C4H12AgN2O6 in C2/c was studied in vdW-DF-C09, where its ΔHf equals -0.7 eV per atom.
Ta2LuLaN4O2 in Fmm2 was studied in DFT (r2SCAN), where its ΔHf equals -2.2 eV per atom.
Within PET-MAD-S 1.6 (machine-learned potential), the titanium indium gallium carbide Ti4InGaC2 in R-3m is found to have a ΔHf of -0.8 eV per atom.
Within MACE-MPA-0 (machine-learned potential), copper gallium oxide in C2 (remark: doubtful) is found to have a ΔHf of -1.3 eV per atom.
Within hybrid DFT (HSE06), Mg2SrSb2O8 in P-3 is found to have a ΔHf of -2.0 eV per atom.
C8H7NO2 in P2_1 was studied in r2SCAN+D3(BJ), where its ΔHf equals -0.3 eV per atom.
Within hybrid DFT (HSE06), Li5NCl2 in Immm is found to have a ΔHf of -1.2 eV per atom.
Ni5AgCu4Sn2 intermetallic in Cm was studied in hybrid DFT (HSE06), where its ΔHf equals 0.0 eV per atom.
the titanium tin sulfide TiSnS4 in P2/m was studied in SCAN (remark: doubtful: it includes the strain energy of another functional's geometry), where its ΔHf equals -0.9 eV per atom.
Within DFT (r2SCAN), L10 RhV is found to have a ΔHf of -0.4 eV per atom.
Within DFT (PBEsol), the cobalt platinum nickel silicide CoPtNi2Si4 in Pm is found to have a ΔHf of -0.6 eV per atom.
PdNiSn intermetallic in P4/nmm was studied in DFT (LDA), where its ΔHf equals -0.4 eV per atom.
NbRh2Fe intermetallic in P4/mmm was studied in MS1 (remark: doubtful: it includes the strain energy of another functional's geometry), where its ΔHf equals -0.3 eV per atom.
Ag2In3Sn intermetallic in C2/m was studied in DFT (r2SCAN), where its ΔHf equals 0.1 eV per atom.
NbIrCo intermetallic in P6_3/mmc was studied in DFT (r2SCAN), where its ΔHf equals -0.4 eV per atom.
iron distannide in Fddd (FM ordering) was studied in hybrid DFT (HSE06) (remark: doubtful), where its ΔHf equals 0.1 eV per atom.
VRuCrPt in Pmmm was studied in OFR2 (remark: doubtful: it includes the strain energy of another functional's geometry), where its ΔHf equals -0.2 eV per atom.
Within PET-OMat-S (machine-learned potential), UPtGe in P-62m is found to have a ΔHf of -0.5 eV per atom.
Within hybrid DFT (HSE06), calcium disilicide in P4_2/mnm (remark: doubtful: it includes the strain energy of another functional's geometry) is found to have a ΔHf of 0.4 eV per atom. Experimentally, CaSi2 (R-3m) has a formation enthalpy of -151.04 kJ/mol.
Within DFT (PBEsol), MnFe4Ni15 intermetallic in P4/mmm is found to have a ΔHf of -0.1 eV per atom.
Within r2SCAN+rVV10, the titanium tantalum selenide Ti3TaSe8 in P-3m1 is found to have a ΔHf of -1.2 eV per atom.
TiZn2Al5 in C2/m was studied in optPBE-vdW (remark: doubtful: it includes the strain energy of another functional's geometry), where its ΔHf equals -0.2 eV per atom.
the indium scandium selenide InScSe2 in C2/m was studied in hybrid DFT (HSE06) (remark: doubtful: it includes the strain energy of another functional's geometry), where its ΔHf equals -1.3 eV per atom.
Within hybrid DFT (HSE06), the iron bismuth telluride FeBiTe in P2_1/c is found to have a ΔHf of 0.3 eV per atom.
PbTaNO2 in Imma was studied in DFT (r2SCAN), where its ΔHf equals -1.8 eV per atom.
the indium chromium oxide InCrO2 in C2/m was studied in DFT (r2SCAN) (remark: doubtful: it includes the strain energy of another functional's geometry), where its ΔHf equals -1.9 eV per atom.
Within vdW-DF2, Ni3Sn2Sb in Cmcm (remark: doubtful: it includes the strain energy of another functional's geometry) is found to have a ΔHf of 0.1 eV per atom.
Within DFT (PBEsol), Y4SiO8 in C2/m is found to have a ΔHf of -3.3 eV per atom.
the scandium gold tin sulfide ScAuSnS4 in Imma was studied in hybrid DFT (HSE06), where its ΔHf equals -0.9 eV per atom.
Within hybrid DFT (HSE06), Mo2Nb2CN2 in Imm2 is found to have a ΔHf of -0.6 eV per atom.
Within DFT (PBEsol), molybdenum monoarsenide in Cmcm is found to have a ΔHf of -0.2 eV per atom.
Mo5Ir in Amm2 was studied in DFT (PBEsol), where its ΔHf equals 0.2 eV per atom.